r²SCAN gives rhombohedral VCr₃Si (112̄0) (R3m) a γ_surf of 2.60 J m⁻². Boltzmann equation in PET-MAD, on a structure that the potential relaxed and DFT didn't predicts that tetragonal cadmium diarsenide (I4₁22) (temperature: 300, grain: 50) has a wave-like tunneling fraction of κL at 300 K from the Boltzmann transport equation with a machine learning potential of 2.61 %, a 4ph share of the total scattering rate of heat-carrying phonons at 300 K (phonon BTE with an ML potential) of 12.3 %, a mean free path above which phonons carry half of the heat at 300 K (Boltzmann transport, machine-learned potential) of 42.6 nm, a BTE-calculated a-axis lattice thermal conductivity κL at T = 300 K using a machine learning potential (MLP) of 2.53 W/m·K, a BTE-calculated LTC along the b axis at 300 K using a machine-learning force field (MLFF) of 2.53 W/m·K and a c-axis lattice thermal conductivity at 300 K from the Boltzmann transport equation with a machine-learned potential of 4.43 W/m·K. r²SCAN gives the (101) surface of Mo3C2 (Pmn21) a γ_surf of 2.77 J m⁻². r2SCAN+U predicts that rhombohedral Hg₂Ni₃TeO₈ (R3̄m) has a largest local moment of 1.68 Bohr magnetons, a volume magnetization μ0M of 0.00 T and an energetic preference for ferromagnetism over the lowest-lying alternative ordering of -3 meV per magnetic atom. HSE gives monoclinic AcRh₃O₆ (C2/m) a computed min. direct gap of 3.42 eV. r²SCAN predicts that Nb4MoBe2Si (I4/mcm) (spin-orbit: if heavy) has a r2SCAN electron-phonon resistivity at 300 K in the lowest-resistivity direction, including any SOC correction of 65.09 μΩ cm, a maximum-to-minimum directional resistivity ratio from r2SCAN with any spin-orbit coupling correction of 1.07, a phonon-limited resistivity at 77 K from the Ziman formula (r2SCAN, including any spin-orbit correction) of 8.62 μΩ cm, a (1/ρ)(dρ/dT) of the phonon-limited resistivity at 300 K in r2SCAN with any SOC correction of 0.384 % per K, a Drude relaxation time at 300 K (r2SCAN, with any spin-orbit correction) of 10.1 fs and an ωp (r2SCAN + SOC correction, if any) of 2.67 eV. GGA-PBEsol predicts that TiCoB (Cmcm) has a largest local moment of 1.39 Bohr magnetons, a volume magnetization μ0M of 0.51 T, a magnitude of the spin polarization at the Fermi level of 54 % and an energetic preference for ferromagnetism over the lowest-lying alternative ordering of 15 meV per magnetic atom. PBEsol, with HSE06's band energies gives delafossite AgScO2 (R-3m) (carriers: electrons) an acoustic phonon contribution to electron resistivity (to the nearest 5%) of 15 % and a m*_DOS (electrons, HSE06 bands) of 0.77 m_0. G0W0 from r2SCAN gives hexagonal KNbTe₂ (P6̄m2) an onset energy of fast electron-initiated impact ionization (G0W0) of 2.1 eV, a computed G₀W₀ bandgap Eg entering the impact ionisation rates of 0.88 eV, a G0W0 onset of fast hole-initiated impact ionisation of 3.3 eV and a one-shot GW lifetime of electrons 15 eV above the bottom of the conduction band of 0.43 fs. r²SCAN predicts that gamma-manganese sulfide (P6₃mc) has a net magnetic moment μ of 0.00 μB per atom. r2SCAN+U predicts that trigonal Sr₄HgMn₂O₉ (P321) has an atomic volume of 13.5 Å3/atom. phonons alone in r2SCAN, at 300 K gives trigonal HfNb₇Mo₄ (P3̄m1) a r2SCAN electron mean free path at 300 K of 3.8 nm. r²SCAN predicts that monoclinic Cd₂Te₃O₈ (C2/c) has an E_form of -1.21 eV/atom. strained cells' levels (r2SCAN, without spin-orbit coupling) gives cubic CaSnN₂ (Fd3̄m) (temperature: 600, bands: hse06, carriers: holes, doping: 19) a deformation potential E_def of the valence band of 2.5 eV. r2SCAN+rVV10 predicts that rhombohedral MgGeTe₂ (101̄4) (R3̄m) has an ionization potential (IP) of 4.62 eV. r2SCAN+rVV10 predicts that the (131) surface of MgCd3Sb8 (C222) has a γ_surf of 0.54 J m⁻².